Computed values

diamond cubic Si, nitrogen-tin pair (N_{Si}–Sn_{Si}), charge state 0, C_3v symmetry by HSE06 at r2SCAN's lattice => mean distance from N to 3 Si neighbours (for the defect's N, 64-site cell, one k-point) 1.884 Å